Calculated properties

silver adatom on tungsten (100) by r2SCAN+rVV10 (remark: this method missed its lab check on metal adatoms; the program warned about an electronic state; the slab's magnetism may be an artefact) → adsorption energy from the free atom (negative if bound) -3.457 eV
stibnite (Sb₂S₃), point defect B_Sb, Wyckoff position 4c, coordinated by 6 S at an average distance of 2.84 Å by HSE (remark: a lower state may be missing) → transition level above valence band (0/-2) 1.42 eV, transition level below conduction band (0/-2) 0.42 eV
SiO₂(101) (α-cristobalite, 4.9 single silanols/nm²), band of the bend of OH bonded to Hf (2 modes per cell) at the reacting site before the step Hf-O-H* + Zr(NMe2)4 → Hf-O-Zr(NMe2)3* + HNMe2 (earlier: HfCl4 binds at O-H and loses Cl as HCl, then H2O replaces the grafted group's Cl with OH, releasing HCl (three times)), cell area 1.6 nm² by r2SCAN+rVV10 (remark: such values missed their lab check in r2SCAN+rVV10; less sure, as it couples to atoms that were held) → harmonic wavenumber of the band's lowest mode 625 cm-1, harmonic wavenumber of the band's highest mode 653 cm-1
isolated slab with 6 metal-atom layers built from bulk ferroelectric Pca21 ZrO₂ in the (100) orientation, c as the polar axis, adsorbate-free 1×2 supercell of area 51 Å² containing 1 Zn_Zr and 1 V_O, dopants in the second cation layer from the surface by r2SCAN+rVV10 (remark: not checked against measurements) → mean effective coordination number of Zn 4.4, mean bond length of Zn 1.989 Å, mean Bader charge of Zn 1.33 e, shortest distance from Zn to O vacancy 2.19 Å, mean change in the bond vectors far from the dopants 0.09 Å
Co_2/β-Si₃N₄(101̄0), NH₂ density 4.5 nm⁻², NH density 4.5 nm⁻², lowest-energy 3D or upright configuration by r2SCAN+rVV10 (remark: an atom lies within the surface) → shortest Co-Co distance within the cluster 2.18 Å, shortest distance to a surface N atom 2.06 Å, net Bader charge on the cluster -0.01 e, net Hirshfeld spin moment on the cluster 4.1 μB, adhesion energy against the free cluster frozen in this shape (positive if bound) 2.07 eV
interstitial Mo in amorphous Zr₂Al₂O₇, charge state +4, EF at midgap, averaged over the lowest-energy site of each cell by PBEsol on r2SCAN geometries (remark: not checked against measurements; a learned potential made the glass) → solution energy (against bulk Mo) 1.03 eV
supported 3-atom Au cluster on hydroxylated m-HfO₂(1̄11) bearing 2.3 terminal and 2.3 bridging OH groups per square nanometre, not reacted with the substrate by rev-vdW-DF2 (remark: the same calculation in r2SCAN+rVV10 missed its lab check) → energy of the heaped or upright form less the flat-lying form 0.57 eV
cubic BN (F4̄3m, No. 216), Mg_B–Be_B center, charge state -1, total spin 1/2, point group approx. Cs by HSE → net spin on all the B atoms -0.01 electrons, net spin on all the Be atoms 0.00 electrons, net spin on all the Mg atoms 0.03 electrons, net spin on all the N atoms 0.98 electrons